DFT results

ωB97M-V//ωB97X-D3(BJ) run on gas-phase ion-pair formation e⁻ + MnCp(NH2) → Mn(NH2)⁺ + Cp⁻ + e⁻ (remark: not checked against measurements) finished: thermochemical threshold energy at 0 K = 8.65 eV
PBE0-D3(BJ)//ωB97X-D3(BJ) run on dissociative electron attachment to gas-phase SbH3 yielding SbH2⁻ + H (remark: not checked against measurements) finished: thermochemical threshold energy at 0 K = 1.41 eV
r2SCAN-D4//ωB97X-D3(BJ) run on dissociative electron attachment to gas-phase TiFCl2 yielding TiFCl⁻ + Cl (remark: not checked against measurements; a ground state's spin is unsure) finished: thermochemical threshold energy at 0 K = 3.83 eV
CCSD(T)//ωB97X-D3(BJ) run on gas-phase dissociative ionization e⁻ + Bi(OMe) → Bi⁺ + OCH3 + 2 e⁻ (remark: not checked against measurements; an atom's spin-orbit lowering may be too small) finished: thermochemical threshold energy at 0 K = 9.45 eV
ωB97M-V//ωB97X-D3(BJ) run on gas-phase reaction e + MoH2F4 → MoHF4⁺ + H + 2e with rearrangement of the fragment ion (remark: not checked against measurements; spin-contaminated; lacks the spin-orbit correction) finished: thermochemical threshold energy at 0 K = 10.73 eV
CCSD(T)//ωB97X-D3(BJ) run on the gas-phase ion-pair formation e⁻ + CrH2 → CrH⁺ + H⁻ + e⁻ (remark: not checked against measurements) finished: thermochemical threshold energy at 0 K = 9.00 eV
PBE0-D3(BJ)//ωB97X-D3(BJ) run on reaction ZrCl4(PH3)(g) + e⁻ → ZrCl3(PH3)(g) + Cl⁻(g) (remark: not checked against measurements) finished: thermochemical threshold energy at 0 K = 1.12 eV
B2GP-PLYP-D3(BJ)//ωB97X-D3(BJ) run on the gas-phase dissociative electron attachment e⁻ + HfI4 → HfI3 + I⁻ (remark: not checked against measurements) finished: thermochemical threshold energy at 0 K = 0.99 eV